Calculations on BiScSb2Se2Te4 (space group #6) with HSE06 (remark: doubtful: it includes the strain energy of another functional's geometry) yield an energy of mixing from BiSb3Se2Te4 and BiSc3Se2Te4 in the P1 structure of -21.46 meV/atom.